HSE06 hybrid DFT predicts that a neutral Hg-on-Zn antisite (site 2 of 7) in HgZn7SeTe7 in Pm (32-atom cell, from the pure elements) (remark: doubtful: it includes the strain energy of another functional's geometry) has a formation energy E_f of 0.87 eV. DFT (PBEsol) gives trigonal Sn3Si5 in P3m1 (remark: doubtful) a DOS near EF (about ±0.4 eV) of 0.198 states/eV per atom. HSE06 hybrid DFT gives the neutral aluminum self-interstitial (Al_i) in monoclinic Pt3Cu2Al10 in C2/m (45-atom cell, from the pure elements) (remark: doubtful: it includes the strain energy of another functional's geometry) a formation energy E_f of -0.09 eV. r2SCAN meta-GGA gives hexagonal Co7Pd3 in P-6m2 a net μ_spin per cell of 41.94 Bohr magnetons and a largest single-site spin moment (m_max) of 2.098 Bohr magnetons.